formula & symmetry & case & method & remark & result \\
\hline
Cd1 Ge1 Sb2 Se5 & No. 156 & - & rev-vdW-DF2 & doubtful: the gap is so narrow that the bands may be inverted & direction-averaged hole mass m$_{h}$ (harmonic mean) 0.366 m₀ \\
Mn2STe & P21/m & - & SevenNet-0 (machine-learned potential) & - & ΔE$_{f}$ -0.24 eV per atom \\
ordered In$_{0.5}$Ga$_{0.5}$Se & I222 & +2.4% biaxial strain parallel to (001) & DFT-r2SCAN & - & lattice constant a 6.716 Å; unit-cell parameter b 8.131 Å; c lattice constant 7.881 Å; mass density 5.286 g/cm^3; mean nearest-neighbor separation 2.694 Å; shortest center-to-vertex distance in the Ga coordination polyhedron 2.448 Å \\
MoReSe$_{3}$Te & P3m1 & P = 1.5 GPa & rev-vdW-DF2 & - & magnetic moment per atom 0.06 μ_B/atom \\
Cd$_{2}$MgTe$_{3}$ & I$\bar{4}$m2 & - & DFT-PBE & - & second-order elastic constant C$_{33}$ 45.19 GPa; second-order elastic constant C$_{44}$ 18.31 GPa; ν$_{H}$ 0.332; aggregate compressional wave velocity V$_{P}$ 3.276 km s⁻¹; transverse wave speed c$_{T}$ in a polycrystalline solid 1.642 km s⁻¹; θ$_{D}$^el 167.1 K \\
YAgO$_{2}$ & P6$_{3}$/mmc & +3.6% biaxial strain parallel to (0001) & DFT-PBE & - & theoretical energy band gap 2.58 eV \\
zinc-blende GaBi & F-43m & - & DFT-r2SCAN & - & lattice constant a 6.354 Å; mass density 7.216 g/cm^3; mean nearest-neighbor separation 2.751 Å; shortest center-to-vertex distance in the Bi coordination polyhedron 2.751 Å; distance from bismuth to the furthest atom in its first coordination sphere 2.751 Å \\
Hf$_{2}$PtS$_{5}$Se & - & ultrathin sheet, uniaxially strained in-plane by -1%, normal to a shortest lattice vector & HSE06@PBE & doubtful: the result may have an error that comes from the set-up or the analysis & valence band maximum below the vacuum level 6.47 eV \\